Calculated properties

Compound	Symmetry	Case	Method	Magnetization M [μ_B/atom]
NiRuVHf	P4mm	on the lattice of HfTiRuNi	PBEsol	0.19